Computed values

compound, case, method, Si-Sb Wiberg bond order (bond to the leaving group), intrinsic atomic orbital charge on the central Si [e], intrinsic atomic orbital charge on the leaving Sb [e]
intermediate in the aqueous oxidation of the Si-Sb bond of Si(OH)3-SbH2 (a cluster model of antimony-doped silicon) by H2O2, "3 further explicit waters, etchant at 1 mol/L, multistep oxidation; at this point: adduct", ωB97M-V/SMD//B3LYP-D4, 0.82, 1.53, 0.06